DFT results

- P6₃mc CdS (101̄0)/I4/mmm Ca₄As₂O (101) heterointerface: r2SCAN+rVV10 with HSE06 band edges valence band step from the substrate to the film -1.12 eV, conduction band step from the substrate to the film -0.79 eV
- R3̄m LiRhO₂ (0001)/R3̄c Al₂O₃ (011̄2) heterointerface: r2SCAN+rVV10 with HSE06 band edges valence band step from the substrate to the film 1.98 eV, conduction band step from the substrate to the film -2.83 eV
- R3m BaTiO₃ (112̄0)/I4/mmm Ba₂SnO₄ (001) heterointerface: r2SCAN+rVV10 with HSE06 band edges valence band step from the substrate to the film -1.10 eV, conduction band step from the substrate to the film -1.86 eV
- P4mm PbTiO3(100) on P-4m2 AlInP2(100) [zincblende (110)]: r2SCAN+rVV10 with HSE06 band edges valence band step from the substrate to the film -1.44 eV, conduction band step from the substrate to the film -0.77 eV
- P4̄m2 AlGaAs₂ (112) [zincblende (110)]/P4̄m2 Ga₂AsP (100) [zincblende (110)] heterointerface, lattice match 2: r2SCAN+rVV10 with HSE06 band edges (remark: not checked against measurements) valence band step from the substrate to the film -0.05 eV, conduction band step from the substrate to the film -0.06 eV
- P4/nmm SmSF (001)/Cmcm La₃TaO₇ (100) heterointerface: r2SCAN+rVV10 with HSE06 band edges (remark: 4f levels left out) valence band step from the substrate to the film -1.40 eV, conduction band step from the substrate to the film -4.29 eV
- I4̄2d MgSiAs₂ (100)/I4̄2d MgGeP₂ (100) heterointerface, lattice match 2: hybrid DFT (HSE06) (remark: not checked against measurements) valence band step from the substrate to the film 0.32 eV, conduction band step from the substrate to the film -0.01 eV
- F4̄3m ZnSe (110)/P4̄m2 InGaP₂ (112) [zincblende (110)] heterointerface, lattice match 2: r2SCAN+rVV10 with HSE06 band edges (remark: not checked against measurements) valence band step from the substrate to the film -0.55 eV, conduction band step from the substrate to the film 0.01 eV
- I-42d ZnSiAs2(110) on P-4m2 Ga2AsP(112) [zincblende (110)], fit 2: r2SCAN+rVV10 with HSE06 band edges (remark: not checked against measurements) valence band step from the substrate to the film 0.04 eV, conduction band step from the substrate to the film -0.02 eV
- P21/m ZrS3(001) on F-43m HoNiSb(110): r2SCAN+rVV10 with HSE06 band edges (remark: 4f levels left out) valence band step from the substrate to the film -1.43 eV, conduction band step from the substrate to the film 0.12 eV
- F4̄3m GaSb (110)/I4₁/amd Mg₂NF (001) heterointerface: r2SCAN+rVV10 with HSE06 band edges valence band step from the substrate to the film 1.42 eV, conduction band step from the substrate to the film -1.64 eV
- Pbam Pb₃O₄ (100)/P4̄m2 AlInAs₂ (100) [zincblende (110)] heterointerface: r2SCAN+rVV10 with HSE06 band edges valence band step from the substrate to the film -0.34 eV, conduction band step from the substrate to the film 0.00 eV
- P6₃/mmc InSe (0001)/F4̄3m GaAs (111)B heterointerface: r2SCAN+rVV10 with HSE06 band edges valence band step from the substrate to the film -1.38 eV, conduction band step from the substrate to the film -1.57 eV
- P4̄m2 HgCdTe₂ (001) [zincblende (100)]/Fm3̄m Li₃Sb (100) heterointerface: r2SCAN+rVV10 with HSE06 band edges valence band step from the substrate to the film -0.93 eV, conduction band step from the substrate to the film -1.53 eV
- Fd-3m Ge(111) on I-42d MgGeAs2(110): r2SCAN+rVV10 with HSE06 band edges valence band step from the substrate to the film 0.77 eV, conduction band step from the substrate to the film -0.07 eV
- F4̄3m ZnTe (110)/F4̄3m InAs (110) heterointerface, lattice match 2: r2SCAN+rVV10 with dielectric-dependent hybrid r2SCAN band edges (remark: this method missed its lab check) valence band step from the substrate to the film -0.30 eV, conduction band step from the substrate to the film 1.71 eV